Computed values

Compound; Functional; Remark; Thermochemical threshold energy at 0 K [eV]
gas-phase dissociative ionization e⁻ + P(vinyl)3 → P(vinyl)2⁺ + C2H3 + 2 e⁻; B2GP-PLYP-D3(BJ)//ωB97X-D3(BJ); not checked against measurements; 10.46
gas-phase ion-pair formation e⁻ + ZnH(SMe) → Zn(SMe)⁺ + H⁻ + e⁻; r2SCAN-D4//ωB97X-D3(BJ); not checked against measurements; 10.47